According to DD-r2SCAN, S on C's site next to interstitial N in 4H-SiC [P63mc] (in its lowest form at each charge) (remark: not checked against measurements) has a relaxation volume in charge state +1 with the Fermi level at the valence band maximum of 19.2 Å³, a relaxation volume in charge state +1 with the Fermi level at the conduction band minimum of 19.7 Å³, a dΔE_f/dε for (001) in-plane biaxial strain (positive in tension), q = +1, ε_F = 0 at the VBM of -714 meV/%, a strain derivative of the defect formation energy for uniaxial stress along [100] (tensile strain positive), charge state +1, E_F at the VBM, minimum over defect orientations of -374 meV/% and a formation energy change per unit tensile strain under [100] uniaxial stress, highest value over orientations, q = +1, E_F at the valence band maximum of -124 meV/%.